Computed values

ZrBi$_{2}$Ag$_{2}$O$_{4}$Se$_{2}$ (space group I4/mmm), +1.5% biaxial strain in the (001) plane, other dimensions held | mBJ | calculated band gap 1.3 eV
YBi$_{2}$S$_{4}$I (space group C2/m) | PET-MAD-S 1.6 (machine-learned potential) (remark: doubtful: it relaxed to a cell whose proportions differ from the given one's by over 8%) | Hill-averaged shear modulus G$_{H}$ 18.66 GPa | Hill-averaged Young's modulus 45.83 GPa | Poisson's ratio from the Hill-averaged bulk and shear moduli 0.228 | aggregate compressional wave velocity V$_{P}$ 3.048 km s⁻¹ | v$_{t}$ (polycrystal) 1.808 km s⁻¹ | Debye temperature from elastic constants 197.0 K
FeMn$_{2}$Ba$_{3}$O$_{9}$ (space group P3m1), +1.5% biaxial strain in the (0001) plane, other dimensions held | PBEsol | mean density of states in a window of roughly ±0.4 eV centred on E$_{F}$ 0.423 states/eV per atom | spin polarization around the Fermi energy 31.83 % | largest atomic spin magnetic moment 3.159 Bohr magnetons | elastic strain energy 5.005 meV per atom | average in-plane stress (σ$_{xx}$ + σ$_{yy}$)/2 (tensile > 0) 4.620 GPa
AuPTe (space group Cm) | HSE06 | mean density of states in a window of roughly ±0.2 eV centred on E$_{F}$ 0.212 states/eV per atom | average v$_{F}$ 7.756 10⁵ m/s
scheelite-type VYO$_{4}$, -1.5% uniaxial strain along [001] | r²SCAN | elastic strain energy 1.560 meV per atom | longitudinal stress in uniaxial tension (+) or compression (−) -2.613 GPa
ordered InAs$_{0.2}$Sb$_{0.8}$ (space group Cmmm) | r²SCAN | calculated band gap 0.0 eV
ordered Mg$_{0.5}$Cd$_{0.5}$S (space group P$\bar{4}$m2) | HSE06 | calculated band gap 3.1 eV
Pt$_{4}$Mg$_{2}$B (space group Cmmm), at 6 GPa | PBEsol | mean density of states in a window of roughly ±0.2 eV centred on E$_{F}$ 0.292 states/eV per atom